* Al3N2P in P3m1, trigonal: TPSS electronic DOS in a window of about ±0.2 eV centered on the Fermi energy 0.114 states/eV per atom
* Hf3TaBi2P2 in P3m1: PBEsol electronic DOS in a window of about ±0.2 eV centered on the Fermi energy 0.319 states/eV per atom, shear modulus (VRH average) 68.22 GPa, polycrystalline Young's modulus (Hill) 173.7 GPa, elastic modulus C11 189.0 GPa, elastic modulus C12 86.66 GPa, elastic modulus C13 100.1 GPa
* yttrium dialuminide in P6/mmm, hexagonal, -2% biaxial strain in the (0001) plane: r²SCAN electronic DOS in a window of about ±0.2 eV centered on the Fermi energy 0.377 states/eV per atom, mean magnitude of the group velocity on the Fermi surface 6.573 10⁵ m/s, mean in-plane stress (negative in compression) -3.904 GPa
* LaPdBi2 in P4/nmm: MS2 electronic DOS in a window of about ±0.2 eV centered on the Fermi energy 0.619 states/eV per atom